DFT results

Within r2SCAN+rVV10, Bi4MgTe7 (P-3m1) is found to have a vibrational free energy (50 K) of 15 meV/atom, a vibrational free energy (100 K) of 6 meV/atom, a vibrational free energy (200 K) of -27 meV/atom, a vibrational free energy (298 K) of -71 meV/atom, a vibrational free energy (600 K) of -253 meV/atom and a vibrational free energy (1000 K) of -554 meV/atom. Within r2SCAN meta-GGA, CaCr2Al20 (Fd-3m) is found to have a vibrational free energy (50 K) of 44 meV/atom, a vibrational free energy (100 K) of 42 meV/atom, a vibrational free energy (200 K) of 31 meV/atom, a vibrational free energy (298 K) of 10 meV/atom, a vibrational free energy (600 K) of -96 meV/atom and a vibrational free energy (1000 K) of -295 meV/atom. α-cristobalite beryllium fluoride was studied in r2SCAN meta-GGA, where its vibrational free energy (50 K) equals 86 meV/atom, its vibrational free energy (100 K) equals 84 meV/atom, its vibrational free energy (200 K) equals 75 meV/atom, its vibrational free energy (298 K) equals 60 meV/atom, its vibrational free energy (600 K) equals -17 meV/atom and its vibrational free energy (1000 K) equals -173 meV/atom. Within r2SCAN meta-GGA, Fe6ScGe4 (R-3m, no. 166) is found to have a vibrational free energy (50 K) of 35 meV/atom, a vibrational free energy (100 K) of 33 meV/atom, a vibrational free energy (200 K) of 17 meV/atom, a vibrational free energy (298 K) of -8 meV/atom, a vibrational free energy (600 K) of -130 meV/atom and a vibrational free energy (1000 K) of -350 meV/atom. Within r2SCAN meta-GGA, Ba3Ge6O12N2 (P-3, no. 147) is found to have a vibrational free energy (50 K) of 69 meV/atom, a vibrational free energy (100 K) of 66 meV/atom, a vibrational free energy (200 K) of 54 meV/atom, a vibrational free energy (298 K) of 35 meV/atom, a vibrational free energy (600 K) of -61 meV/atom and a vibrational free energy (1000 K) of -242 meV/atom. chalcopyrite ZnSiSb2 was studied in r2SCAN+rVV10, where its vibrational free energy (50 K) equals 32 meV/atom, its vibrational free energy (100 K) equals 27 meV/atom, its vibrational free energy (200 K) equals 7 meV/atom, its vibrational free energy (298 K) equals -25 meV/atom, its vibrational free energy (600 K) equals -163 meV/atom and its vibrational free energy (1000 K) equals -405 meV/atom. Within r2SCAN+rVV10, ThCuRbS3 (Cmcm, no. 63) is found to have a vibrational free energy (50 K) of 30 meV/atom, a vibrational free energy (100 K) of 25 meV/atom, a vibrational free energy (200 K) of 3 meV/atom, a vibrational free energy (298 K) of -29 meV/atom, a vibrational free energy (600 K) of -170 meV/atom and a vibrational free energy (1000 K) of -417 meV/atom. VCr2O5 (I41/amd, no. 141) was studied in r2SCAN+U, where its vibrational free energy (50 K) equals 76 meV/atom, its vibrational free energy (100 K) equals 75 meV/atom, its vibrational free energy (200 K) equals 68 meV/atom, its vibrational free energy (298 K) equals 55 meV/atom, its vibrational free energy (600 K) equals -19 meV/atom and its vibrational free energy (1000 K) equals -173 meV/atom. V4MgO10 (Amm2, no. 38) was studied in r2SCAN+U, where its vibrational free energy (50 K) equals 77 meV/atom, its vibrational free energy (100 K) equals 76 meV/atom, its vibrational free energy (200 K) equals 67 meV/atom, its vibrational free energy (298 K) equals 52 meV/atom, its vibrational free energy (600 K) equals -29 meV/atom and its vibrational free energy (1000 K) equals -190 meV/atom. Within r2SCAN meta-GGA, Zr3SiO8 (I-42m, no. 121) is found to have a vibrational free energy (50 K) of 79 meV/atom, a vibrational free energy (100 K) of 78 meV/atom, a vibrational free energy (200 K) of 71 meV/atom, a vibrational free energy (298 K) of 58 meV/atom, a vibrational free energy (600 K) of -16 meV/atom and a vibrational free energy (1000 K) of -167 meV/atom. Mo4Bi2BaO16 (C2/c, no. 15) was studied in r2SCAN meta-GGA, where its vibrational free energy (50 K) equals 65 meV/atom, its vibrational free energy (100 K) equals 62 meV/atom, its vibrational free energy (200 K) equals 49 meV/atom, its vibrational free energy (298 K) equals 28 meV/atom, its vibrational free energy (600 K) equals -73 meV/atom and its vibrational free energy (1000 K) equals -262 meV/atom. FeLaBa2O6 (Fm-3m, no. 225) was studied in r2SCAN+U, where its vibrational free energy (50 K) equals 51 meV/atom, its vibrational free energy (100 K) equals 48 meV/atom, its vibrational free energy (200 K) equals 34 meV/atom, its vibrational free energy (298 K) equals 11 meV/atom, its vibrational free energy (600 K) equals -97 meV/atom and its vibrational free energy (1000 K) equals -298 meV/atom. Y5Ge3 (P63/mcm, no. 193) was studied in r2SCAN meta-GGA, where its vibrational free energy (50 K) equals 25 meV/atom, its vibrational free energy (100 K) equals 20 meV/atom, its vibrational free energy (200 K) equals -2 meV/atom, its vibrational free energy (298 K) equals -36 meV/atom, its vibrational free energy (600 K) equals -183 meV/atom and its vibrational free energy (1000 K) equals -437 meV/atom. Rb3CsSe2 (Pmc21, no. 26) was studied in r2SCAN+rVV10, where its vibrational free energy (50 K) equals 11 meV/atom, its vibrational free energy (100 K) equals 0.0 meV/atom, its vibrational free energy (200 K) equals -37 meV/atom, its vibrational free energy (298 K) equals -87 meV/atom, its vibrational free energy (600 K) equals -283 meV/atom and its vibrational free energy (1000 K) equals -605 meV/atom. Within r2SCAN+rVV10, In3SbS2 (Pmn21) is found to have a vibrational free energy (50 K) of 20 meV/atom, a vibrational free energy (100 K) of 13 meV/atom, a vibrational free energy (200 K) of -15 meV/atom, a vibrational free energy (298 K) of -55 meV/atom, a vibrational free energy (600 K) of -221 meV/atom and a vibrational free energy (1000 K) of -501 meV/atom. AlGaMnSe4 (I-4, no. 82) was studied in r2SCAN+rVV10, where its vibrational free energy (50 K) equals 32 meV/atom, its vibrational free energy (100 K) equals 28 meV/atom, its vibrational free energy (200 K) equals 8 meV/atom, its vibrational free energy (298 K) equals -23 meV/atom, its vibrational free energy (600 K) equals -159 meV/atom and its vibrational free energy (1000 K) equals -398 meV/atom. Within r2SCAN meta-GGA, CrB-type calcium monosilicide is found to have a vibrational free energy (50 K) of 39 meV/atom, a vibrational free energy (100 K) of 37 meV/atom, a vibrational free energy (200 K) of 23 meV/atom, a vibrational free energy (298 K) of -1 meV/atom, a vibrational free energy (600 K) of -115 meV/atom and a vibrational free energy (1000 K) of -326 meV/atom. Within r2SCAN meta-GGA, barium metatantalate (BaTa2O6) (C2/m, no. 12) is found to have a vibrational free energy (50 K) of 65 meV/atom, a vibrational free energy (100 K) of 62 meV/atom, a vibrational free energy (200 K) of 50 meV/atom, a vibrational free energy (298 K) of 30 meV/atom, a vibrational free energy (600 K) of -66 meV/atom and a vibrational free energy (1000 K) of -250 meV/atom. Within r2SCAN+U, Ni3Mg2O8 (C2/m, no. 12) is found to have a vibrational free energy (50 K) of 82 meV/atom, a vibrational free energy (100 K) of 82 meV/atom, a vibrational free energy (200 K) of 77 meV/atom, a vibrational free energy (298 K) of 67 meV/atom, a vibrational free energy (600 K) of 2 meV/atom and a vibrational free energy (1000 K) of -138 meV/atom. Within r2SCAN meta-GGA, SnHgCu2SeS3 (Cm, no. 8) is found to have a vibrational free energy (50 K) of 29 meV/atom, a vibrational free energy (100 K) of 24 meV/atom, a vibrational free energy (200 K) of 1 meV/atom, a vibrational free energy (298 K) of -33 meV/atom, a vibrational free energy (600 K) of -178 meV/atom and a vibrational free energy (1000 K) of -430 meV/atom. FeBa2O3F (P4/nmm, no. 129) was studied in r2SCAN+U, where its vibrational free energy (50 K) equals 45 meV/atom, its vibrational free energy (100 K) equals 43 meV/atom, its vibrational free energy (200 K) equals 29 meV/atom, its vibrational free energy (298 K) equals 5 meV/atom, its vibrational free energy (600 K) equals -107 meV/atom and its vibrational free energy (1000 K) equals -313 meV/atom. Within r2SCAN meta-GGA, V4CrS8 (P63/mmc, no. 194) is found to have a vibrational free energy (50 K) of 53 meV/atom, a vibrational free energy (100 K) of 51 meV/atom, a vibrational free energy (200 K) of 42 meV/atom, a vibrational free energy (298 K) of 25 meV/atom, a vibrational free energy (600 K) of -68 meV/atom and a vibrational free energy (1000 K) of -249 meV/atom. PdCaF6 (P-31c, no. 163) was studied in r2SCAN meta-GGA, where its vibrational free energy (50 K) equals 55 meV/atom, its vibrational free energy (100 K) equals 52 meV/atom, its vibrational free energy (200 K) equals 39 meV/atom, its vibrational free energy (298 K) equals 18 meV/atom, its vibrational free energy (600 K) equals -86 meV/atom and its vibrational free energy (1000 K) equals -281 meV/atom. trivanadium heptoxide (V3O7) (C2/c, no. 15) was studied in r2SCAN+U, where its vibrational free energy (50 K) equals 78 meV/atom, its vibrational free energy (100 K) equals 77 meV/atom, its vibrational free energy (200 K) equals 69 meV/atom, its vibrational free energy (298 K) equals 55 meV/atom, its vibrational free energy (600 K) equals -23 meV/atom and its vibrational free energy (1000 K) equals -180 meV/atom.